[DFT-r2SCAN] InGaZnO4 in the amorphous phase, Zn atom (with a share of the trapped electrons; neighbours O at 1.96, 1.98 and 2.18 Å; nearest metal In at 2.78 Å; 4.15 Å from the defect) at interstitial H (charge -1; as a hydroxyl; nearest metals Zn at 2.4 Å, Ga at 2.5 Å, Ga at 2.7 Å, Zn at 2.9 Å and Zn at 2.9 Å) (remark: not checked against measurements; a learned potential made the glass; it may ionize in a larger cell; metals trap two of the electrons, and in HSE06 such forms are almost never as stable as charge +1; without the cell's charged background, about 0.2 eV higher per unit of positive charge; with the core hole its sign may differ): Zn 1s binding energy shift without final-state effects, relative to the Zn average in the defect-free film = 0.49 eV, initial-state Zn 1s core-level shift (CLS) from the same atom's binding energy in the pristine structure = 0.23 eV